formula; system; functional; remark; initial-state In 1s core-level binding energy shift relative to the In average in the defect-free film [eV]; initial-state ΔBE(In 1s) vs. the same atom without the defect [eV]
a-InGaZnO₄ at a low density of 4.75 g/cm³; "In atom (with a share of the trapped electrons; neighbours O at 2.14, 2.18, 2.29 and 2.54 Å; nearest metal In at 2.86 Å; 1.94 Å from the defect) at an O vacancy (charge 0; the missing O was bonded to 3 In; nearest metals In at 1.9 Å, In at 2.1 Å, In at 2.4 Å, Ga at 3.3 Å and Ga at 3.6 Å)"; r²SCAN; "not checked against measurements; a learned potential made the glass; with the core hole its sign may differ"; 0.89; 0.73